| Formula | Symmetry | Case | Method | Average isomer shift relative to EuF3 [mm/s] |
|---|---|---|---|---|
| triclinic AuEu3O6 | P-1 | 151Eu Mössbauer effect | DFT (r2SCAN) | 1.3 |
| Eu3Mg5Ge5 | Pnma | 151Eu Mössbauer spectrum | DFT (r2SCAN) | -10.2 |
| monoclinic Al2Eu3P4 | C2/c | 151Eu Mössbauer effect | DFT (r2SCAN) | -10.2 |
| orthorhombic In9Ag2Eu3 | Immm | 151Eu Mössbauer effect | DFT (r2SCAN) | -11.1 |
| trigonal Co2Eu2O2SeS | P3m1 | 151Eu Mössbauer effect | DFT (r2SCAN) | -8.0 |
| orthorhombic IrEu3O7 | Cmcm | 151Eu Mössbauer effect | DFT (r2SCAN) | -0.2 |
| NaBa3Eu3Si6O20 | Ama2 | 151Eu Mössbauer spectrum | DFT (r2SCAN) | 1.5 |
| orthorhombic AgEu2Si3 | Fddd | 151Eu Mössbauer effect | DFT (r2SCAN) | -9.2 |